First-principles data

We ran r²SCAN on CdSnCl6(11-20) in R-3 (9.4 Å slab) and found that its ionization energy is 7.84 eV.
When LaY4Au5 in P4/mmm is calculated with HSE06, the calculated band gap Eg is 0.00 eV.